First-principles data

| formula | symmetry | functional | average distance from Pb to its 12 nearest neighbors [Å] |
|---|---|---|---|
| Ti<sub>12</sub>SnPb<sub>3</sub> | #44 | r2SCAN | 2.976 |